Formula, System, Theory, Remark, Result
unsupported 6-cation-layer (100) slab cleaved from ferroelectric o-ZrO2 (Pca21), "polar c axis, +1.5% in-plane biaxial strain, unpassivated", PBEsol on r²SCAN+rVV10 geometries, not checked against measurements; it may have no barrier to the lower form; only metastable, "γ_surf (mean of both faces, relative to the equally strained crystal) 1.44 J/m^2; excess energy over the strain-free bulk monoclinic polymorph (P21/c) 476.1 meV per cation; magnitude of the vacuum potential step across the slab 0.00 eV"
a free-standing (-111) film of 5 cation layers cut from monoclinic (P21/c) HfO2, with 4 H2O taken up on each face per 44 Å² cell, PBEsol on r²SCAN+rVV10 geometries, the same calculation in r2SCAN+rVV10 missed its lab check, "γ_surf (mean of both faces, relative to the crystal and free H2O at 0 K) -0.52 J/m^2; integral adsorption energy per H2O, starting from the uncovered film (negative for exothermic uptake) -1.154 eV"
a free-standing (011) film of 8 cation layers cut from monoclinic (P21/c) Hf0.5Zr0.5O2, "Hf and Zr in alternate planes, at -3% biaxial strain, bare", one-shot HSE06 on r²SCAN+rVV10 orbitals and geometries, not checked against measurements, "γ_surf (mean of both faces, relative to the equally strained crystal) 1.52 J/m^2; excess energy over the strain-free bulk monoclinic polymorph (P21/c) 494.8 meV per cation; energy of the bulk counterpart under the same strain above the strain-free bulk P21/c phase 76.1 meV per cation"